DFT results

With r2SCAN on HSE06 geometries, we obtain for Zn on Ge's site in rutile GeO2 (P42/mnm) (charge -1, spin 1/2, about D2h symmetry, nucleus: Ge with 6 O at 1.87 to 1.91 Å, 5.74 Å from the atom with the most spin, mean of 2 alike) a quadrupole coupling eQVzz/h of ⁷³Ge of 17.0 MHz and a net spin on the atom (in its Voronoi cell) of 0.000 electrons.